Simulation summary

[HISS] C vacancy near the interface of SiO2 on 4H-SiC(11-20), 4-fold Si-coordinated site in 4H-SiC, 3.8 Å away from interface 2 (remark: one site in one model; a metastable level in HSE06; includes a wider rearrangement of the stack; the same calculation in HSE06 missed its lab check): thermodynamic transition level ε(0/-1) relative to the 4H-SiC valence band maximum = 3.46 eV